Computed values

Compound  Symmetry  Case  Theory  Remark  Result
diamond cubic Si  Fd-3m  Pt on Si's site next to interstitial H, net spin 0 μB at charge +1 and 1 μB at charge 0  r²SCAN  such barriers missed their lab check, and real ones can be far lower  Marcus barrier for electron capture in charge state +1 0.62 eV
monoclinic hafnium oxide  P2$_{1}$/c  Ir$_{\mathrm{Hf}}$, μ$_{tot}$(q = -4) = 1 μB, μ$_{tot}$(q = -5) = 0 μB, q = -5 in a metastable atomic configuration  r²SCAN  one charge is never the lowest (negative U); an unsure charge correction; the host also self-traps holes; such barriers missed their lab check, and real ones can be far lower  Marcus barrier height for hole trapping at the defect with charge -5 2.22 eV